Computed values

crystal  space group  functional  result
Cu<sub>2</sub>HfZn  Fm-3m  DFT-r2SCAN  bare plasma frequency ω<sub>pl</sub> 4.95 eV; root mean square (RMS) electron velocity on the Fermi surface 6.55 ×10⁵ m/s; ρ<sub>0</sub> × λ 13.6 ×10⁻¹⁶ Ω m²
GaLa<sub>2</sub>Pt<sub>4</sub>Si<sub>3</sub>  P-4m2  DFT-r2SCAN  modulus of elasticity in shear 48.2 GPa; Young's modulus of elasticity 130 GPa; transverse contraction ratio 0.35; mass per unit volume 10.8 g/cm^3; bulk modulus under hydrostatic loading 148 GPa; universal anisotropic index 1.4
In<sub>2</sub>MgRh<sub>4</sub>Sc  P4/mmm  DFT-r2SCAN  interband part of Im ε(ω) at a photon energy of 0.5 eV 30; interband part of Im ε(ω) at a photon energy of 0.75 eV 33; interband part of Im ε(ω) at a photon energy of 1 eV 31; interband part of Im ε(ω) at a photon energy of 1.25 eV 27; interband part of Im ε(ω) at a photon energy of 1.5 eV 26; interband part of Im ε(ω) at a photon energy of 2 eV 20
Al<sub>3</sub>RuY<sub>3</sub>  C2/m  DFT-r2SCAN  E<sub>f</sub> -0.51 eV/atom
CoCuO<sub>8</sub>Pu<sub>2</sub>  Cmmm  r²SCAN+U  mass per unit volume 8.49 g/cm^3; ΔH<sub>f</sub> (incl. SOC) -2.254 eV/atom
Ti3Rh4Al8  Fm-3m  DFT-r2SCAN  Fermi-level DOS projected onto Ti 3d orbitals (per eV per Ti atom) 0.83; Fermi-level DOS projected onto Rh 4d orbitals (per eV per Rh atom) 0.26; Fermi-level DOS projected onto Al 3p orbitals (per eV per Al atom) 0.16
Nb<sub>2</sub>NiS<sub>6</sub>  C2/m  r²SCAN+rVV10  bulk modulus K 47 GPa
C<sub>16</sub>H<sub>8</sub>F<sub>2</sub>N<sub>2</sub>O<sub>2</sub>  P2<sub>1</sub>/c  r²SCAN+rVV10  electron effective mass 6.50 m₀